Calculated properties

Within scalar-relativistic MP2, an isolated neutral Be–Fe atom pair (spin-polarized (unrestricted), lowest state found) (remark: unlike r2SCAN's) is found to have a twice the total spin projection (2S_z) at 0.8 Å of 0.00, a twice the total spin projection (2S_z) at 1.2 Å of 0.00, a twice the total spin projection (2S_z) at 1.3 Å of 0.00 and a twice the total spin projection (2S_z) at 1.6 Å of 0.00.

Li on Zn's site in InGaZnO4 (P2/m) (Ga and Zn ordered in rows, charge +1, spin 1, about C1 symmetry, nucleus: Ga with 5 O at 1.85 to 2.10 Å, 1.98 Å from the atom with the most spin, mean of 2 alike) was studied in r2SCAN on HSE06 geometries (remark: the isotropic part lacks core polarization; in a test radical the isotropic part was over 25% off the all-electron value), where its Fermi contact term for ⁶⁹Ga equals -29.5 MHz and its dipolar hyperfine coupling T(⁶⁹Ga) (A∥ = A_iso + 2T) equals -0.56 MHz.